compound; system; functional; Bader charge of the B solute [e]
interstitial B at the Σ9 (221)[1-10] symmetric tilt grain boundary in fluorite CoSi2; most stable site, one solute atom per 1.27 nm²; r²SCAN; -1.95